DFT results

## SrPbSnTiO6 (space group I-4)
DFT-LDA results
hole eff. mass (directional harmonic avg.): 1.256 mₑ

## Cs₂Te₃ (space group #36), +0.75% shear deformation between [100] and [010]
DFT (PBEsol) results
hole eff. mass (directional harmonic avg.): 0.550 mₑ
strain energy per atom: 0.057 meV per atom
shear stress: 0.064 GPa

## β-LiAlH₄, [001] axis strained by +2%, remaining dimensions unchanged
PBE+D3(BJ) results
hole eff. mass (directional harmonic avg.): 4.479 mₑ

## ordered Ge₁.₅Si₁.₅N₄ (space group #9)
PBE+D3(BJ) results
remark: doubtful
hole eff. mass (directional harmonic avg.): 1.322 mₑ